| Crystal | Space group | Method | Remark | Photon energy at which the absorption coefficient reaches 1 μm⁻¹ [eV] |
|---|---|---|---|---|
| Ca3MgTiN4 | P-1 | r²SCAN with independent particles and HSE06's gap, where absorption reaches 1 per μm | by direct transitions alone, 0.31 eV above the indirect gap | 3.18 |
| SiC | P63/mmc | r²SCAN+rVV10 with independent particles and HSE06's gap, where absorption reaches 1 per μm | by direct transitions alone, 0.13 eV above the indirect gap | 1.84 |
| Tl2P2S6 | Immm | r²SCAN with independent particles and optB86b-vdW's gap, where absorption reaches 1 per μm | - | 1.82 |
| Rb2K2BeP2 | R-3m | an independent-particle absorption spectrum (r²SCAN+rVV10, shifted to HSE06's gap) | by direct transitions alone, 0.78 eV above the indirect gap | 2.46 |
| B2S3 | P-6c2 | r²SCAN+rVV10 with independent particles and HSE06's gap, where absorption reaches 1 per μm | - | 2.78 |